- AgCuF2 (space group P4/mmm): PBE+D3(BJ) energy of formation -0.8 eV per atom
- Pt3Zn3Ge2 (space group Pm): r²SCAN (remark: doubtful: it relaxed to a cell whose proportions differ from the given one's by over 8%) energy of formation -0.4 eV per atom
- hexagonal LiTaY (space group P6<sub>3</sub>/mmc, #194): r²SCAN energy of formation 0.5 eV per atom
- tetragonal Ag<sub>2</sub>Al<sub>4</sub>CoNi (space group I4mm, #107): optB88-vdW (remark: doubtful: it includes the strain energy of another functional's geometry) energy of formation -0.2 eV per atom